Simulation summary

r2SCAN+rVV10 gives C4H6AgN3O5 [Pnma] an average partial charge on silver by Bader partitioning of 0.75 e, an average partial charge on carbon by Bader partitioning of 0.95 e, an average partial charge on oxygen by Bader partitioning of -0.84 e, an average partial charge on nitrogen by Bader partitioning of -0.59 e and an average partial charge on hydrogen by Bader partitioning of 0.23 e. r2SCAN+rVV10 predicts that Ag$_{3}$NbTe$_{2}$S$_{2}$ [Cmm2] has an average partial charge on silver by Bader partitioning of 0.21 e, an average partial charge on niobium by Bader partitioning of 1.57 e, an average partial charge on tellurium by Bader partitioning of -0.35 e and an average partial charge on sulfur by Bader partitioning of -0.76 e. r2SCAN meta-GGA gives Mo$_{2}$Co$_{6}$P$_{3}$ [Pmmn] an average partial charge on molybdenum by Bader partitioning of 0.82 e, an average partial charge on cobalt by Bader partitioning of 0.11 e and an average partial charge on phosphorus by Bader partitioning of -0.76 e. r2SCAN meta-GGA predicts that BaPd$_{2}$Ge [Pmmn] has an average partial charge on barium by Bader partitioning of 1.29 e, an average partial charge on palladium by Bader partitioning of -0.60 e and an average partial charge on germanium by Bader partitioning of -0.09 e. r2SCAN+rVV10 gives Rb$_{3}$CaMg$_{2}$Br$_{9}$ [P$\bar{3}$m1] an average partial charge on rubidium by Bader partitioning of 0.88 e, an average partial charge on calcium by Bader partitioning of 1.54 e, an average partial charge on magnesium by Bader partitioning of 1.72 e and an average partial charge on bromine by Bader partitioning of -0.85 e. r2SCAN meta-GGA predicts that Pd2PtAu [R3m] has an average partial charge on palladium by Bader partitioning of 0.07 e, an average partial charge on platinum by Bader partitioning of -0.10 e and an average partial charge on gold by Bader partitioning of -0.05 e. r2SCAN meta-GGA gives Ba$_{2}$Zn$_{3}$AlSn$_{4}$ [P$\bar{4}$m2] an average partial charge on barium by Bader partitioning of 1.26 e, an average partial charge on zinc by Bader partitioning of -0.10 e, an average partial charge on aluminum by Bader partitioning of 0.83 e and an average partial charge on tin by Bader partitioning of -0.76 e. r2SCAN+rVV10 gives PuBr3·6H2O [P2/c] an average partial charge on plutonium by Bader partitioning of 2.25 e, an average partial charge on oxygen by Bader partitioning of -1.24 e, an average partial charge on hydrogen by Bader partitioning of 0.61 e and an average partial charge on bromine by Bader partitioning of -0.71 e.